Simulation summary

1. hydroxylated α-Al2O3 (0001) facet with bridge-bonded OH at a surface concentration of 15.3/nm², surface Al atom (bonded to 5 O; 1.4 Å below the adsorbate-free surface's top heavy atom) beside intact adsorbed SnF4, coverage 0.73 per nm²: PBEsol ΔSCF on r2SCAN+rVV10 geometries (remark: its lab check passed, but had no case like this; its calibration, in a metal, may not carry over; at best metastable, as a reacted form is lower; a bond of the surface opens) core-level Al 2p3/2 binding energy (from the vacuum level of the adsorbate-free surface, calibrated to one measured line) 77.74 eV
2. clean RuAl(110), surface Al atom (bonded to 6 Ru and 3 Al, and to F of the adsorbate; level with the adsorbate-free surface's top heavy atom) beside reacted HF (split into F (on Al and Ru) and H (on Ru)), coverage 1.00 per nm²: r2SCAN ΔSCF on r2SCAN+rVV10 geometries (remark: its lab check passed, but had no case like this; its calibration, in a metal, may not carry over; other products may be lower) core-level Al 2p3/2 binding energy (from the Fermi level, calibrated to one measured line) 72.63 eV
3. clean NiSi(010) surface (indexed in Pnma with b as the shortest axis), Al atom (in C4H10AlO; bonded to O and C, and to Ni and Si of the surface) of reacted AlMe2(OiPr) (split into C4H10AlO (on Ni and Si) and CH3 (on Si)), coverage 0.44 per nm²: PBEsol ΔSCF on r2SCAN+rVV10 geometries (remark: its lab check passed, but had no case like this; the thin slab distorts; the surface is metastable, as it has a lower form; its calibration, in a metal, may not carry over; other products may be lower) core-level Al 2p3/2 binding energy (from the Fermi level, calibrated to one measured line) 72.87 eV
4. clean AlN(10-10), surface Al atom (bonded to 3 N, and to C of the adsorbate; level with the adsorbate-free surface's top heavy atom) beside intact adsorbed AlMe2Cl, coverage 1.08 per nm²: r2SCAN ΔSCF on r2SCAN+rVV10 geometries (remark: its lab check passed, but had no case like this; its calibration, in a metal, may not carry over; at best metastable, as a reacted form is lower) core-level Al 2p3/2 binding energy (from the vacuum level of the adsorbate-free surface, calibrated to one measured line) 78.31 eV
5. bare NiAl(110), surface Al atom (bonded to 6 Ni and 4 Al, and to S of the adsorbate; level with the adsorbate-free surface's top heavy atom; one of 2 alike) beside reacted COS (split into CO (on Ni) and S (on Al and Ni)), coverage 1.08 per nm²: RPBE ΔSCF on r2SCAN+rVV10 geometries (remark: its lab check passed, but had no case like this; its calibration, in a metal, may not carry over; other products may be lower) core-level Al 2p3/2 binding energy (from the Fermi level, calibrated to one measured line) 72.82 eV
6. (0001) surface of β-Si3N4 with NH2 and NH coverages of 6.0 and 6.0 nm⁻², Al atom (bonded to C and 2 Cl, and to N of the surface) of intact adsorbed AlMeCl2, coverage 0.67 per nm²: PBEsol ΔSCF on r2SCAN+rVV10 geometries (remark: its lab check passed, but had no case like this; its calibration, in a metal, may not carry over) core-level Al 2p3/2 binding energy (from the vacuum level of the adsorbate-free surface, calibrated to one measured line) 77.82 eV
7. bare Al(111) slab, surface Al atom (bonded to 8 Al, and to O of the adsorbate; level with the adsorbate-free surface's top heavy atom; one of 2 alike) beside the adsorbed product of the step MoO2Cl2 → MoOCl2* + O*, coverage 0.91 per nm²: PBEsol ΔSCF on r2SCAN+rVV10 geometries (remark: its lab check passed, but had no case like this; the product may have lower forms) core-level Al 2p3/2 binding energy (from the Fermi level, calibrated to one measured line) 73.10 eV, core-level Al 2p3/2 binding-energy shift (relative to the substrate's own line) 0.46 eV
8. amorphous InGaZnO4 with 6.9 OH per nm², Al atom (in C4H10Al; bonded to 2 C, and to 2 O of the surface) of reacted AlEt3 (split into C4H10Al (on O) and C2H5 (on Ga)), coverage 0.86 per nm²: HSE06 ΔSCF on r2SCAN+rVV10 geometries (remark: its lab check passed, but had no case like this; one small patch, and a learned potential made the glass; the surface is metastable, as it has a lower form; its calibration, in a metal, may not carry over; other products may be lower) core-level Al 2p3/2 binding energy (from the vacuum level of the adsorbate-free surface, calibrated to one measured line) 77.88 eV
9. clean C54 TiSi2(001) surface, Al atom (bonded to 2 C and Cl, and to Si and Ti of the surface) of intact adsorbed AlMe2Cl, coverage 0.64 per nm²: RPBE ΔSCF on r2SCAN+rVV10 geometries (remark: its lab check passed, but had no case like this; the thin slab distorts; the surface is metastable, as it has a lower form; its calibration, in a metal, may not carry over; at best metastable, as a reacted form is lower) core-level Al 2p3/2 binding energy (from the Fermi level, calibrated to one measured line) 73.36 eV
10. OH-terminated 4H-SiC(0001) (one OH per surface Si atom), Al atom (bonded to 2 C and Cl, and to O of the surface) of intact adsorbed AlMe2Cl, coverage 1.02 per nm²: r2SCAN ΔSCF on r2SCAN+rVV10 geometries (remark: its lab check passed, but had no case like this; an idealized termination; its calibration, in a metal, may not carry over) core-level Al 2p3/2 binding energy (from the vacuum level of the adsorbate-free surface, calibrated to one measured line) 78.11 eV
11. (101) surface of α-cristobalite SiO2 with Si-CH3 groups at a coverage of 4.9 nm⁻², Al atom (bonded to 2 C and Cl, and to O of the surface) of intact adsorbed AlMe2Cl, coverage 0.61 per nm²: HSE06 ΔSCF on r2SCAN+rVV10 geometries (remark: its lab check passed, but had no case like this; its calibration, in a metal, may not carry over) core-level Al 2p3/2 binding energy (from the vacuum level of the adsorbate-free surface, calibrated to one measured line) 78.39 eV
12. bare W(110) slab, Al atom (in C2H6Al; bonded to 2 C, and to 4 W of the surface) of reacted AlMe2Cl (split into C2H6Al (on W) and Cl (on W)), coverage 0.88 per nm²: PBEsol ΔSCF on r2SCAN+rVV10 geometries (remark: its lab check passed, but had no case like this; its calibration, in a metal, may not carry over; other products may be lower) core-level Al 2p3/2 binding energy (from the Fermi level, calibrated to one measured line) 72.31 eV